DFT results

1. Ca$_{2}$PF in Pmmn: r2SCAN ΔH$_{f}$ -2.41 eV per atom